Calculated properties

Within PBEsol on r2SCAN+rVV10 geometries, BaTiO3 in the perovskite structure with 2 Na and 2 Ta substituting for Ba and Ti, respectively, per 8 f.u. (one quasi-random cell, stress-free, space group Cm, pseudocubic axes a ≤ b ≤ c) (remark: not checked against measurements) is found to have an average a-axis dynamical effective charge of sodium of 1.19 e, a ⟨Z*bb⟩ of Na of 1.19 e, a ⟨Z*cc⟩ of Na of 1.17 e, an average a-axis dynamical effective charge of barium of 2.74 e, a ⟨Z*bb⟩ of Ba of 2.74 e and a ⟨Z*cc⟩ of Ba of 2.82 e.